DFT results

tetragonal Re₂BeO₈ (P4̄m2, tetragonal), non-spin-polarized / r²SCAN / volume: 25.1 Å³ per atom
monoclinic Cu₂PSe₃ (C2/m, monoclinic) / r²SCAN / volume: 20.9 Å³ per atom
CsSbO2 (C2/c) / r²SCAN / volume: 24.1 Å³ per atom
triclinic RhBi₅Ag₁₈Se₁₈ (P1, triclinic) / HSEsol / volume: 23.7 Å³ per atom